a-InGaZnO₄ obtained at a quenching rate of 270 K ps⁻¹, Ga atom (bonded to 4 O; to 5 O without the defect; 3.88 Å from the defect) at interstitial H (charge -1; as H on metal; nearest metals Zn at 1.6 Å, In at 2.1 Å, Ga at 2.3 Å, Ga at 2.9 Å and Ga at 3.0 Å) | HSE06 on r2SCAN geometries (remark: such values missed their lab check; a learned potential made the glass; usually not the lowest form at this charge) | ⁷¹Ga QCC (C_Q) 19.7 MHz